Computed values

Q: What does PBE+D3(BJ) give for ReW<sub>3</sub>S<sub>4</sub>Se<sub>4</sub> [#156] (at 4 GPa)?
A: The mean atomic volume is 17 Å^3/atom.

Q: What does DFT (PBEsol) give for La$_{2}$TiGaO$_{6}$ [P4/mmm, No. 123]?
A: The mean atomic volume is 12 Å^3/atom.

Task: estimate the PET-OMat-S (machine-learned potential) result for Ag$_{3}$Cu$_{2}$NiSn$_{2}$ [Pm, No. 6].
Answer: mean atomic volume 17 Å^3/atom

Task: estimate the DFT (PBE) result for In$_{2}$Ga$_{3}$AlN$_{6}$ [Pm, No. 6] (+0.75% (001) biaxial strain).
Answer: mean atomic volume 13 Å^3/atom